NbIr(100)/Ru(10-11) junction, lattice match 4; r2SCAN+rVV10; work of separation: 4.93 J/m²; minimum interfacial distance: 2.38 Å; work function difference (NbIr minus Ru): -1.14 eV
MgO(100)/Ca3BiN(100) junction; r2SCAN+rVV10; work of separation: 0.754 J/m²; minimum interfacial distance: 2.10 Å; interface dipole: -0.278 eV
Mo3B2(201)/CoO(100) junction; r2SCAN+rVV10 (remark: this method failed a lab check: work of separation); work of separation: 2.13 J/m²
LiBr(110)/Si(110) junction, lattice match 3; r2SCAN+rVV10; work of separation: 0.752 J/m²; minimum interfacial distance: 2.55 Å; interface dipole: -1.34 eV
HoRh(110)/AlAs(110) junction; r2SCAN+rVV10 (remark: this method failed a lab check: work of separation); work of separation: 2.18 J/m²
GaSb(110)/TiO2(110) (P42/mnm) junction; r2SCAN+rVV10; work of separation: 0.284 J/m²; minimum interfacial distance: 1.89 Å; interface dipole: -0.999 eV
In(101)/Hf2Te(100) junction, lattice match 3; r2SCAN+rVV10; work of separation: 1.40 J/m²; minimum interfacial distance: 3.06 Å; work function difference (In minus Hf2Te): -0.0841 eV
Zr3Al3C5(0001)/ScF3(100) junction; r2SCAN+rVV10 (remark: this method failed a lab check: work of separation); work of separation: 1.11 J/m²
P4/nmm AgLaOS(001) on P63/mmc LaSeF(10-14), fit 3; r2SCAN+rVV10; work of separation: 1.05 J/m²; minimum interfacial distance: 2.25 Å; interface dipole: -0.457 eV
Pd2Si(10-10)/TbAs(100) junction; r2SCAN+rVV10; work of separation: 1.74 J/m²; minimum interfacial distance: 2.45 Å; work function difference (Pd2Si minus TbAs): 0.830 eV
P63/mmc MoS2(0001) on Pnma GdScO3(110); r2SCAN+rVV10; work of separation: 0.414 J/m²; minimum interfacial distance: 2.99 Å; interface dipole: 0.421 eV
Nb3Ge(110)/K(110) junction; r2SCAN+rVV10; work of separation: 1.07 J/m²; minimum interfacial distance: 3.32 Å; work function difference (Nb3Ge minus K): 2.43 eV
Pnnm NiSb2(010) on P6/mmm TaB2(10-11); r2SCAN+rVV10; work of separation: 1.26 J/m²; minimum interfacial distance: 2.17 Å; work function difference (NiSb2 minus TaB2): 0.246 eV
BaF2(111)/PdP2O6(210) junction; r2SCAN+rVV10; work of separation: 1.13 J/m²; minimum interfacial distance: 1.98 Å; interface dipole: -1.86 eV
Fm-3m NbN(100) on Fm-3m Cu(100), fit 3; r2SCAN+rVV10; work of separation: 2.17 J/m²; minimum interfacial distance: 2.18 Å; work function difference (NbN minus Cu): -1.84 eV
Pm-3m TbZn(110) on Pm-3m YZn(110); r2SCAN+rVV10; work of separation: 2.56 J/m²; minimum interfacial distance: 3.08 Å; work function difference (TbZn minus YZn): -0.0699 eV
K(100)/K2O(111) junction; r2SCAN+rVV10 (remark: this method failed a lab check: work of separation); work of separation: 0.213 J/m²
TaB2(0001)/Pd2Si(0001) junction; r2SCAN+rVV10; work of separation: 4.58 J/m²; minimum interfacial distance: 2.69 Å; work function difference (TaB2 minus Pd2Si): 0.338 eV
Lu(0001)/WS2(0001) junction, lattice match 2; r2SCAN+rVV10 (remark: this method failed a lab check: work of separation); work of separation: 1.55 J/m²
Gd2O3(110)/Cs2GeF6(110) junction; r2SCAN+rVV10; work of separation: 0.493 J/m²; minimum interfacial distance: 2.43 Å; interface dipole: 0.373 eV
tetragonal YSi2(103)/Ti3AlC2(0001) junction; r2SCAN+rVV10; work of separation: 3.55 J/m²; minimum interfacial distance: 2.48 Å; work function difference (YSi2 minus Ti3AlC2): -0.430 eV
Cu3TaTe4(110)/WS2(0001) junction; r2SCAN+rVV10; work of separation: 0.249 J/m²; minimum interfacial distance: 2.29 Å; interface dipole: 0.247 eV
cubic PbTiO3(100)/MgF2(110) junction; r2SCAN+rVV10; work of separation: 0.808 J/m²; minimum interfacial distance: 2.00 Å; interface dipole: -0.868 eV
NiSi2(110)/InSb(110) junction; r2SCAN+rVV10 (remark: this method failed a lab check: work of separation); work of separation: 0.929 J/m²